- (0 1 0)-oriented YWN$_3$ surface in Ama2, orthorhombic, N-terminated, with W beneath: r2SCAN meta-GGA outward relaxation of surface N atoms relative to the slab center 0.03 angstrom
- (0 1 0)-oriented lutetium nickelate perovskite surface in P2$_1$/c, monoclinic, terminated by 2 O, with Lu beneath: r2SCAN meta-GGA outward relaxation of surface O atoms relative to the slab center -0.17 angstrom
- (1 1 0)-oriented Y$_2$RuIrGa surface in Imm2, orthorhombic, terminated by half a layer of Ga, with Y beneath: r2SCAN meta-GGA outward relaxation of surface Ga atoms relative to the slab center -0.19 angstrom
- (0 0 1)-oriented RbPrTe$_4$ surface in P4/nbm, tetragonal, terminated by half a layer of Rb, with 2 Te beneath: r2SCAN+rVV10 (remark: The ionisation energy lies outside the usual range, so it may be wrong) outward relaxation of surface Rb atoms relative to the slab center -0.29 angstrom
- Ti4CN in P21/c, (11-1) surface, ending in Ti over Ti2CN: r2SCAN meta-GGA outward relaxation of surface Ti atoms relative to the slab center -0.12 angstrom
- (10-10)-oriented NdGa$_2$ surface in P6/mmm, hexagonal, Ga-terminated, with Nd beneath: r2SCAN meta-GGA outward relaxation of surface Ga atoms relative to the slab center 0.08 angstrom
- (1 0 1)-oriented ErAuAl surface in Pnma, orthorhombic, ErAu-terminated, with Er beneath: r2SCAN meta-GGA outward relaxation of surface Au atoms relative to the slab center -0.32 angstrom, outward relaxation of surface Er atoms relative to the slab center -0.14 angstrom
- W in Pm-3n, (110) surface, ending in half a plane of W over W: r2SCAN meta-GGA outward relaxation of surface W atoms relative to the slab center -0.25 angstrom
- Pd5ZnSe in P4/mmm, (101) surface, ending in half a plane of Pd over Pd and Pd: r2SCAN meta-GGA outward relaxation of surface Pd atoms relative to the slab center -0.25 angstrom
- (0 1 0)-oriented Y$_5$Pd$_2$In$_4$ surface in Pbam, orthorhombic, terminated by half a layer of Y, with In and Y beneath: r2SCAN meta-GGA outward relaxation of surface Y atoms relative to the slab center -0.29 angstrom
- La2NiRh2 in Cmce, (001) surface, ending in half a plane of Ni over La: r2SCAN meta-GGA outward relaxation of surface Ni atoms relative to the slab center -0.88 angstrom
- (1 0 -2)-oriented Bi$_3$AsS$_6$ surface in P2$_1$/m, monoclinic, S-terminated, with S and BiAsS$_2$ beneath: r2SCAN+rVV10 outward relaxation of surface S atoms relative to the slab center 0.09 angstrom
- (1 1 2)-oriented cadmium silicon diarsenide surface in P-4m2, tetragonal, As-terminated, with CdSi beneath: r2SCAN meta-GGA outward relaxation of surface As atoms relative to the slab center 0.30 angstrom
- (1 0 0)-oriented NiPt$_5$ surface in P4/mmm, tetragonal, terminated by half a layer of NiPt$_2$, with 3 Pt beneath: r2SCAN meta-GGA outward relaxation of surface Ni atoms relative to the slab center -0.14 angstrom, outward relaxation of surface Pt atoms relative to the slab center -0.40 angstrom
- (10-10)-oriented Dy$_3$CuGeS$_7$ surface in P6$_3$, hexagonal, S-terminated, with S and Dy beneath: r2SCAN meta-GGA outward relaxation of surface S atoms relative to the slab center -0.03 angstrom
- (2 1 0)-oriented calcia surface, CaO-terminated, with CaO beneath: r2SCAN meta-GGA outward relaxation of surface Ca atoms relative to the slab center -0.07 angstrom, outward relaxation of surface O atoms relative to the slab center -0.10 angstrom